Simulation summary

Formula & Symmetry & Functional & Remark & Result \\
\hline
tetragonal CoRu4Ta2Ti3 & P4mm & GGA-PBEsol & - & softest optical mode frequency at q = 0 (negative if unstable) 53.53 cm^-1 \\
hexagonal ZrMgSe2 & P6_3/mmc & SevenNet-l3i5+D3(BJ) (machine-learned potential) & - & softest optical mode frequency at q = 0 (negative if unstable) 55.56 cm^-1 \\
monoclinic Cu2Au5 & C2/c & GGA-PBEsol & - & softest optical mode frequency at q = 0 (negative if unstable) 38.88 cm^-1 \\
orthorhombic Bi3Pt2Mg8 & Cmmm & PET-OMat-S (machine-learned potential) & - & softest optical mode frequency at q = 0 (negative if unstable) 46.45 cm^-1 \\
monoclinic Bi3PS3 & P2_1/m & PET-OMat-S (machine-learned potential) & - & softest optical mode frequency at q = 0 (negative if unstable) 25.36 cm^-1 \\
tetragonal GaZn4Ba5 & P4/mmm & GGA-PBEsol & - & softest optical mode frequency at q = 0 (negative if unstable) 31.49 cm^-1 \\
Ca2Au3Zn6 & P-62m & PET-OMat-S (machine-learned potential) & - & softest optical mode frequency at q = 0 (negative if unstable) 50.44 cm^-1 \\
tetragonal NiFeMn2 & I-4m2 & r²SCAN & doubtful & softest optical mode frequency at q = 0 (negative if unstable) 70.24 cm^-1 \\
Y3IrO & Cmcm & GGA-PBEsol & - & softest optical mode frequency at q = 0 (negative if unstable) 68.25 cm^-1 \\
FePd6Au5 & Cmmm & SevenNet-0 (machine-learned potential) & - & softest optical mode frequency at q = 0 (negative if unstable) 54.80 cm^-1 \\
monoclinic RhClI2 & C2/m & rVV10 & - & softest optical mode frequency at q = 0 (negative if unstable) 47.43 cm^-1 \\
hexagonal Cu3LaGe2 & P6_3/mmc & GGA-PBEsol & - & softest optical mode frequency at q = 0 (negative if unstable) 47.35 cm^-1 \\
orthorhombic InZn2AgSr & Imm2 & SevenNet-0 (machine-learned potential) & - & softest optical mode frequency at q = 0 (negative if unstable) 40.00 cm^-1 \\
tetragonal CaKAs & P4/nmm & GGA-PBEsol & - & softest optical mode frequency at q = 0 (negative if unstable) 48.71 cm^-1; average ε∞ 5.925; orientationally averaged refractive index in the long-wavelength limit 2.434 \\
orthorhombic CrGe2 & Pnma & GGA-PBEsol & - & softest optical mode frequency at q = 0 (negative if unstable) 110.7 cm^-1 \\
tetragonal Bi2Sc4O & I4/mmm & r²SCAN & doubtful: it relaxed to a cell whose proportions differ from the given one's by over 8% & softest optical mode frequency at q = 0 (negative if unstable) 63.24 cm^-1 \\